crystal & functional & result \\
\hline
sample 2 of the junction between Si$_{0.5}$Ge$_{0.5}$ and amorphous Ti$_{0.33}$(Si,Ge)0.67 with B in place of Ge (atomic layer 1, site 3, first coordination shell: 1 Ti, 2 Ge, 1 Si) & r2SCAN (VASP, relaxed) & ΔE$_{seg}$ (bulk reference) 0.56 eV; electron barrier height shift -0.150 eV; volume change on adding the dopant -2.26 Å3 \\
O/Ag(111) at +3% strain & r2SCAN (VASP, free layers: 2, k points: 12, layers: 4) & adsorption energy of oxygen at a coverage of 1/4 ML -0.62 eV; change in surface work function upon adsorption of 1/4 ML 1.12 eV \\
(10$\bar{1}$1) grain boundary in ruthenium doped interstitially with oxygen at position 1 & r2SCAN (our DFT code, on a learned potential's structure, mesh ang: 28, transmission mesh ang: 130) & GB resistance-area product (RA) 0.809 fΩ m² \\
O/Pt(111) at -0.5% strain & RPA (VASP, free layers: 3, k points: 12, layers: 6) & differential O adsorption energy from 1/2 to 1 ML 0.66 eV \\